{"compound": "Ti2ZrN3", "space_group": "P-3m1, #164", "system": "C incorporated on the N sublattice (site 4 of 4), on 1 of 24 sublattice sites", "method": "r²SCAN", "lattice parameter along the a axis [Å]": 3.087, "c [Å]": 15.10, "⟨d⟩ from the doped site to its 6 NNs [Å]": 2.244, "atomic volume change ΔΩ/Ω0 [%]": 0.406}
{"compound": "La2Se3", "space_group": "R-3c", "method": "r²SCAN+rVV10", "calculated max. energy gap near EF [eV]": 2.683, "calculated ε(lowest unoccupied) − ε(highest occupied) [eV]": 2.683, "lab value": "La2Se3 (I-43d): band gap = 2.3 eV"}